Mg2NF(101) covered by SiGe(110) was studied in r²SCAN+rVV10, where its work of separation per unit area equals 0.836 J/m^2, its minimum atom–atom distance between film and substrate equals 1.77 angstrom and its interfacial dipole shift equals 2.16 eV.

Within r²SCAN+rVV10 with HSE06 band edges, an In2Se3-oct/GaS van der Waals heterostructure (remark: this method failed a lab check: barrier for holes) is found to have a barrier height for holes going from GaS to In2Se3-oct of 0.0340 eV.